compound, symmetry, method, energy of formation [eV per atom], measured
WO3, P-421c, r2SCAN+rVV10, -2.34, "WO3 (monoclinic, P21/c): formation enthalpy = -842.7 kJ/mol (298 K)"
AgVNO5, P-1, r2SCAN+U+rVV10, -1.15, -
ZnSiO3, C2/c, DFT-r2SCAN, -2.34, ZnSiO3 (phase not stated): formation enthalpy = -1260 kJ/mol (298 K)
Zn2SeS, P-42c, r2SCAN+rVV10, -0.89, -
La2Cr2B3, R-3m, DFT-r2SCAN, -0.25, -
Cs2MnCl6, Fm-3m, r2SCAN+U+rVV10, -1.71, -
Dy2PdGeO6, P-4m2, DFT-r2SCAN, -2.61, -
In2SbTe2, Pm, r2SCAN+rVV10, -0.32, -
ScF3, R-3c, r2SCAN+U+rVV10, -4.26, ScF3 (Pm-3m): formation enthalpy = -396 kcal/mol (298 K)
CaMgFeTe3, P21/m, DFT-r2SCAN, -0.97, -
As2TeSeS, P21/c, r2SCAN+rVV10, -0.10, -
La2YRhO6, C2/c, r2SCAN+rVV10, -3.10, -
GeV2Se5, P-1, r2SCAN+rVV10, -0.70, -
Ti2Ge2O5, P-4m2, r2SCAN+U, -2.48, -
MoO, P-1, DFT-r2SCAN, -1.51, -
Cu3Ti2Ru2O12, Pn-3, r2SCAN+U, -1.73, -
CuMg3SbF5, P21, r2SCAN+rVV10, -2.89, -
Ni3TiO5, P-1, r2SCAN+U, -1.86, -
MgV2S4, Fd-3m, r2SCAN+rVV10, -1.30, -
Y2ZnGeO6, C2, DFT-r2SCAN, -2.85, -
V4MoS4, I4/m, DFT-r2SCAN, -0.94, -
Nb3Rh2As2, P21/m, r2SCAN+rVV10, -0.58, -
Ca3Ru, R-3m, DFT-r2SCAN, 0.03, -
Gd2ZrO5, Cmcm, DFT-r2SCAN, -3.70, -
AuSbTe3, P1, r2SCAN+rVV10, -0.09, -
AlSbF8, C2/c, DFT-r2SCAN, -2.95, -
YCo2Cu3, P6/mmm, DFT-r2SCAN, -0.14, -
VAl3C3, P63/mmc, DFT-r2SCAN, -0.20, -
CaB3O4(OH)3, P21/c, r2SCAN0, -2.34, -
Cr2SiOSe4, P-1, r2SCAN+rVV10, -1.10, -
YCu3O6, P63mc, DFT-r2SCAN, -1.45, -
Zr7B3, P63mc, DFT-r2SCAN, -0.33, -